Calculated properties

## Gd$_2$Co$_3$Zn$_{14}$ (R-3m)
r²SCAN results
formation enthalpy: -0.2 eV per atom

## Pd$_3$Pt$_{12}$Zn (P4/mmm)
r²SCAN results
formation enthalpy: -0.1 eV per atom

## K$_4$P$_{21}$I (Cmcm)
r²SCAN+rVV10 results
formation enthalpy: -0.4 eV per atom

## Sr2MgN2 (Ibam)
r²SCAN results
formation enthalpy: -0.7 eV per atom

## NbRhPt$_4$ (Cmmm)
r²SCAN results
formation enthalpy: -0.5 eV per atom

## B2 YCd
r²SCAN results
formation enthalpy: -0.4 eV per atom

## GaSiAsTe (P3m1)
r²SCAN+rVV10 results
formation enthalpy: -0.2 eV per atom

## Cu5CrCl12 (C2/m)
r²SCAN+U+rVV10 results
formation enthalpy: -0.9 eV per atom

## Pd$_3$CrO$_6$ (Cmmm)
r²SCAN results
formation enthalpy: -0.9 eV per atom

## Sr$_3$Ni$_6$Sb$_4$As$_2$ (Immm)
r²SCAN results
formation enthalpy: -0.6 eV per atom

## Ti$_2$VMo$_6$ (C2/m)
r²SCAN results
formation enthalpy: -0.1 eV per atom

## triclinic C5H8LiNO4 (P1, triclinic)
r²SCAN+rVV10 results
formation enthalpy: -0.7 eV per atom

## CsCo(SO$_4$)$_2$ (P-1)
r²SCAN+U results
formation enthalpy: -1.6 eV per atom

## Ag$_2$PbMgF$_6$ (P2$_1$/c)
r²SCAN results
formation enthalpy: -2.3 eV per atom

## Sr3Mg2Ga9 (Immm)
r²SCAN results
formation enthalpy: -0.4 eV per atom

## Y$_3$Bi$_2$As (I4/mmm)
r²SCAN+rVV10 results
formation enthalpy: -1.3 eV per atom

## Ba$_2$CaAl (Imm2)
r²SCAN results
formation enthalpy: -0.1 eV per atom

## Tl$_2$ScCl$_5$ (Cmcm)
r²SCAN+rVV10 results
formation enthalpy: -1.8 eV per atom

## Ga$_2$CrPuO$_8$ (Cmmm)
r²SCAN results
formation enthalpy: -2.2 eV per atom

## Sr$_3$Au$_4$Bi$_2$ (C2/m)
r²SCAN+rVV10 results
formation enthalpy: -0.8 eV per atom

## C$_7$H$_{13}$FeNO$_9$ (P-1)
r²SCAN+U+rVV10 results
formation enthalpy: -0.8 eV per atom

## La$_2$NiAu (Pmc2$_1$)
r²SCAN results
formation enthalpy: -0.6 eV per atom

## ThRu$_3$Si$_2$ (P6/mmm)
r²SCAN results
formation enthalpy: -0.8 eV per atom

## C$_8$H$_8$Cu$_3$Na$_2$O$_{16}$ (P-1)
r²SCAN+U+rVV10 results
formation enthalpy: -1.1 eV per atom